First-principles data

Task: estimate the AM05 result for Ru substituting for W (4-fold site) in monoclinic La₂W₃O₁₂ (lanthanum(III) tungstate) in No. 15 (sublattice concentration 1/6) (remark: doubtful: it includes the strain energy of another functional's geometry).
Answer: ΔE_sub 6.07 eV

Q: What does DFT-r2SCAN give for Mg substituting for Al (site 4 of 5) in Ga3Al5P2As6 in R3m (1 in 15)?
A: The ΔE_sub is 0.99 eV.

Q: What does MACE-MPA-0 (machine-learned potential) give for Mn substituting for Ti in hexagonal Al₂CuPtTi₂ in No. 187 (sublattice concentration 1/16)?
A: The ΔE_sub is 0.54 eV.

Task: estimate the DFT-r2SCAN result for Fe substituting for Mn in tetragonal Hf₂MnRh in No. 123 (sublattice concentration 1/8).
Answer: ΔE_sub 0.03 eV

Q: What does r²SCAN+D4 give for P substituting for Sb in cubic Au₃Lu₃Sb₄ in No. 220 (sublattice concentration 1/16)?
A: The ΔE_sub is 0.23 eV.

Task: estimate the PET-OMat-S (machine-learned potential) result for Au substituting for Ir in A15 IrTi₃ (sublattice concentration 1/8).
Answer: ΔE_sub 0.97 eV

Task: estimate the MACE-MPA-0 (machine-learned potential) result for As substituting for N in rhombohedral C₃Lu₂N₆ in No. 155 (sublattice concentration 1/18).
Answer: ΔE_sub 2.69 eV

Q: What does DFT-PBEsol give for Ga substituting for Sn (site 1 of 2) in monoclinic Ca₂O₈Sn₃ in No. 12 (sublattice concentration 1/6)?
A: The ΔE_sub is 1.70 eV.

Task: estimate the DFT-PBEsol result for N substituting for C in monoclinic C₂CsO₂ in No. 12 (sublattice concentration 1/16).
Answer: ΔE_sub 1.76 eV

Task: estimate the DFT-HSE06 result for Mo substituting for Ti (8-fold site) in Ti5Rh3 in P63/mcm (1 in 20).
Answer: ΔE_sub 0.49 eV

Task: estimate the r²SCAN+D3(BJ) result for Bi substituting for S in monoclinic SnS₂ (tin disulfide) in No. 12 (sublattice concentration 1/24).
Answer: ΔE_sub 1.56 eV

Q: What does DFT-PBEsol give for B substituting for Si (site 2 of 5) in monoclinic C₆Si₅Sn in No. 8 (sublattice concentration 1/15)?
A: The ΔE_sub is 2.60 eV.

Q: What does DFT-HSE06 give for Co substituting for Si (next to 2 Si and 6 Zr) in monoclinic ZrSi₂ (zirconium disilicide) in No. 15 (sublattice concentration 1/20)?
A: The ΔE_sub is 0.61 eV.

Q: What does WC give for vanadium substituting for W in tetragonal Al₂O₆W in No. 136 (sublattice concentration 1/4) (remark: doubtful: it includes the strain energy of another functional's geometry)?
A: The ΔE_sub is 1.97 eV.

Q: What does optB88-vdW give for Zr substituting for Ca in tetragonal CaFeNP in No. 129 (sublattice concentration 1/8) (remark: doubtful: it includes the strain energy of another functional's geometry)?
A: The ΔE_sub is 0.26 eV.

Task: estimate the N12 result for Co substituting for Cu in AgCuAl6 in Fm-3m (1 in 4) (remark: doubtful: it includes the strain energy of another functional's geometry).
Answer: ΔE_sub -0.63 eV